Computed values

| Compound | Space group | Case | Functional | Remark | Result |
|---|---|---|---|---|---|
| MgNiO2 | R-3m | temperature: 300, grain: 20, mass of: Mg, mass: 58.7 | Boltzmann equation in the hybrid HSE06, with Mg's mass set to 58.7 | - | phonon ⟨Γ/ω⟩ at 300 K (HSE06, BTE, modified mass for one element) 1.85 %; coherence fraction κC/κL at 300 K (HSE06 phonon BTE, one element's mass changed) 1.02 %; relative contribution of four-phonon processes to the scattering of heat-carrying modes at 300 K, from the HSE06 Boltzmann transport equation with the atomic mass of one element modified 5.7 %; phonon mean free path at 50% cumulative lattice thermal conductivity at 300 K (BTE, HSE06, one element's mass changed) 73.0 nm |
| Ba3FeMo2O9 | P4/mmm | - | r2SCAN meta-GGA | - | crystal density 6.76 g cm⁻³; energy relative to competing phases 34 meV/atom; energy of cohesion 5.75 eV/atom; density of states at the Fermi energy 0.19 per eV per atom |
| Bi3W4P3S8 | P3 | - | r²SCAN+rVV10 | - | calculated band gap 0.8 eV |
| NiPtO3 | R-3 | - | Meep, on r²SCAN+U with the gap of HSE06 | - | wire-grid extinction ratio (ER) at λ = 248 nm 35.0 dB; wire-grid transmittance T at λ = 248 nm 39 % |
| GaOCl | Pbca | - | HSE06 hybrid DFT | - | average volume per atom 22 Å3/atom |
| LiTiNbO5 | Cmc21 | - | HSE06 hybrid DFT | - | calculated band gap 4.4 eV |
| SmHgMo2O8 | P-1 | - | r²SCAN+rVV10 | 4f levels left out | calculated smallest direct gap 3.00 eV |
| Ta5As4 | I4/m | - | r²SCAN+rVV10 | - | bulk modulus 141 GPa |